(100)-oriented Mg2ZnO3 surface (P4/nmm), 9.0 Å thick film by SevenNet-l3i5 (machine-learned potential) => surface energy γ 1.76 J/m^2
(100)-oriented YPd2Ge2 surface (I4/mmm), 4.2 Å thick film by PBEsol => surface energy γ 1.36 J/m^2
LaTaO4 (Cmc21), (110) surface, 7.6 Å film by GAM (remark: doubtful: it includes the strain energy of another functional's geometry) => surface energy γ 0.75 J/m^2
(010)-oriented Cd4HgSeTe4 surface (Cm), 4.5 Å thick film by PBEsol => surface energy γ 0.21 J/m^2
(10-11)-oriented Pd2AuBi4 surface (R-3m), 11.8 Å thick film by MACE-MPA-0 (machine-learned potential) => surface energy γ 0.42 J/m^2
Ag4Cu (P4/nmm), (100) surface, 8.6 Å film by PET-MAD-S 1.6 (machine-learned potential) => surface energy γ 1.14 J/m^2
(001)-oriented clinopyroxene NaScGe2O6 surface, 8.0 Å thick film by r²SCAN+D3(BJ)-ATM => surface energy γ 1.42 J/m^2
Nb2IrCo3 (P63/mmc), (10-10) surface, 12.3 Å film by HSE06 (remark: doubtful: it includes the strain energy of another functional's geometry) => surface energy γ 2.73 J/m^2